Relaxed structures from a DFT study of the gas-phase protolysis Hf(CH3O)3(OH) + H2O → Hf(CH3O)2(OH)2 + CH3OH

They can include metastable forms and fragments. Learned potentials proposed many of the starting structures.

A free molecule (3 C, 10 H, 1 Hf and 4 O atoms, singlet), relaxed in ωB97X-D3(BJ):
18
pbc="F F F"
Hf -0.208 -0.385 0.502
C -2.573 1.807 -0.301
H -2.206 2.843 -0.187
H -2.889 1.668 -1.351
H -3.462 1.686 0.343
O -1.583 0.89 0.044
C 0.476 -2.262 -2.153
H 1.534 -2.135 -2.445
H -0.155 -1.973 -3.013
H 0.303 -3.334 -1.946
O 0.173 -1.488 -1.035
C 2.535 1.267 1.386
H 2.825 1.02 2.424
H 3.384 1.017 0.725
H 2.366 2.357 1.328
O 1.392 0.567 1.011
O -0.808 -1.495 1.976
H -1.103 -2.05 2.691

The reactants' complex (3 C, 12 H, 1 Hf and 5 O atoms, singlet), relaxed in ωB97X-D3(BJ):
21
pbc="F F F"
Hf 0.118 -0.467 -0.238
C 2.198 -0.589 2.267
H 3.26 -0.792 2.039
H 2.16 0.235 3.002
H 1.769 -1.492 2.741
O 1.5 -0.25 1.108
C 0.81 2.144 -2.145
H 1.074 1.892 -3.188
H 0.002 2.897 -2.172
H 1.693 2.606 -1.668
O 0.404 1.008 -1.449
C -2.667 0.939 0.206
H -2.297 1.707 -0.498
H -2.863 1.431 1.176
H -3.63 0.56 -0.181
O -1.749 -0.112 0.36
O 0.277 -2.07 -1.44
H 0.536 -2.102 -2.363
O -0.565 -2.395 1.028
H -1.494 -2.13 1.129
H -0.535 -3.023 0.286
